compound	case	functional	remark	desorption energy of the volatile etch product [eV]
F-terminated m-ZrO2(-111) (18.0 F nm⁻²)	reaction Zr(CH3)3* + F* → Zr vacancy + ZrF(CH3)3(g) at a top Zr atom (originally bonded to 6 F; already out on the surface, 6.4 Å from its lattice site), after surface restructuring, in a cell of 1.33 nm²	RPBE//r2SCAN+rVV10	not checked against measurements; the last uptake includes an O atom's return to its site; the surface has many rebuilt forms, and lower ones may exist; the surface is metastable, as it has a lower form	0.59
ScF3(100) slab at its fivefold-coordinated site	reaction Sc(THF)* + 3 F* → Sc vacancy + ScF3(THF)(g) at a top Sc atom (originally bonded to 5 F), cell area 1.62 nm²	RPBE//r2SCAN+rVV10	not checked against measurements; includes a rearrangement of the surface; the vacancy's form may be peculiar to r2SCAN+rVV10	4.35
CuCl(110) surface	reaction Cu(C2H5)* → Cu vacancy + Cu(C2H5)(g) at a top Cu atom (originally bonded to 3 Cl), cell area 1.60 nm²	r2SCAN+rVV10	not checked against measurements; the whole slab distorted, so it may not be the real surface	2.66
CoCl2 (10-14) with one CoCl2 unit added	reaction Co(NMe2)* + Cl* → CoCl(NMe2)(g) at the added Co atom (originally bonded to 4 Cl), cell area 1.49 nm²	RPBE//r2SCAN+rVV10	not checked against measurements; its electronic state is in doubt	0.55
GaF3(01-12) slab at its fivefold-coordinated site	reaction Ga(acnac)2* + F* → Ga vacancy + GaF(acnac)2(g) (acnac = 4-iminopent-2-en-2-olate) at a top Ga atom (originally bonded to 5 F), cell area 2.01 nm²	rev-vdW-DF2//r2SCAN+rVV10	not checked against measurements; a state may be metastable	3.43
β-PbF2(111)	reaction PbH2* → Pb vacancy + PbH2(g) at a top Pb atom (originally bonded to 7 F), 1.35 nm² cell	r2SCAN+rVV10	not checked against measurements; a state may be metastable; may include a rearrangement of the surface; the vacancy's form may be peculiar to r2SCAN+rVV10	1.77
α-AlF3(01-12) at its sixfold site	reaction AlBr3* → Al vacancy + AlBr3(g) at a top Al atom (originally bonded to 6 F), 1.92 nm² cell	RPBE//r2SCAN+rVV10	not checked against measurements; a state may be metastable	0.69
MnCl2(10-14) surface	reaction Mn(HCOO)2* → Mn vacancy + Mn(HCOO)2(g) at a top Mn atom (originally bonded to 5 Cl), cell area 1.58 nm²	rev-vdW-DF2//r2SCAN+rVV10	not checked against measurements	2.40
LaCl3(10-10) surface	reaction La(OH)* + 2 Cl* → La vacancy + LaCl2(OH)(g) at a top La atom (originally bonded to 8 Cl), cell area 1.96 nm²	r2SCAN+rVV10	not checked against measurements	5.12
SnF4(001)	reaction Sn(C2H5)2* + 2 F* → Sn vacancy + SnF2(C2H5)2(g) at a top Sn atom (originally bonded to 6 F), 1.65 nm² cell	HSE06-D3(BJ)//r2SCAN+rVV10	not checked against measurements; a state may be metastable	3.25
β-ZrF4(-111)	reaction Zr(C2H5)4* → Zr vacancy + Zr(C2H5)4(g) at a top Zr atom (originally bonded to 6 F), 1.80 nm² cell	r2SCAN+rVV10	not checked against measurements	1.55
β-ZrF4(100) with one added ZrF4 unit	reaction Zr(CH3COO)2* + 2 F* → ZrF2(CH3COO)2(g) at the added Zr atom (originally bonded to 6 F), 1.54 nm² cell	ωB97M-V//r2SCAN+rVV10	not checked against measurements	3.22
NiF2(110) surface	reaction Ni(C2H5)2* → Ni vacancy + Ni(C2H5)2(g) at a top Ni atom (originally bonded to 5 F), cell area 1.20 nm²	r2SCAN+rVV10	not checked against measurements; electrons also move or pair	2.74
α-PdCl2, (110) surface	reaction Pd(N2H4)* + 2 Cl* → Pd vacancy + PdCl2(N2H4)(g) at a top Pd atom (originally bonded to 4 Cl), cell area 1.55 nm²	RPBE//r2SCAN+rVV10	not checked against measurements	1.30
bare bixbyite Y2O3(111)	reaction YCl3(N2H4)* + 3 H* (on O) → Y vacancy holding 3 H + YCl3(N2H4)(g) at a top Y atom (originally bonded to 5 O), 1.94 nm² cell	ωB97M-V//r2SCAN+rVV10	not checked against measurements; a state may be metastable	7.22
clean α-Al2O3(0001) surface	reaction AlCl3(en)* + 3 H* (on O) → Al vacancy holding 3 H + AlCl3(en)(g) (en = ethylenediamine) at a top Al atom (originally bonded to 3 O), cell area 1.37 nm²	RPBE//r2SCAN+rVV10	not checked against measurements; a state may be metastable	1.79
CoF2(110) surface	reaction Co(CH3)2* → Co vacancy + Co(CH3)2(g) at a top Co atom (originally bonded to 5 F), cell area 1.25 nm²	r2SCAN+rVV10	not checked against measurements	2.33
MgF2(110)	reaction Mg(SCH3)2* → Mg vacancy + Mg(SCH3)2(g) at a top Mg atom (originally bonded to 5 F), 1.58 nm² cell	r2SCAN+rVV10	not checked against measurements; a state may be metastable	4.85
amorphous HfF4 (a-HfF4)	reaction Hf(Me2amd)3* + F* → Hf vacancy + HfF(Me2amd)3(g) (Me2amd = N,N'-dimethylacetamidinate) at a top Hf atom (originally bonded to 6 F), cell area 1.39 nm²	ωB97M-V//r2SCAN+rVV10	not checked against measurements; a state may be metastable; one site of one small amorphous model	3.18